| formula | symmetry | theory | remark | energy of mixing ΔE_mix (reference states: Ru2Ta2C3 and Ru2Nb2C3, both in space group C2/m) [meV/atom] |
|---|---|---|---|---|
| Ru4Ta3NbC6 | P1, triclinic | HSEsol | doubtful: it includes the strain energy of another functional's geometry | -0.514 |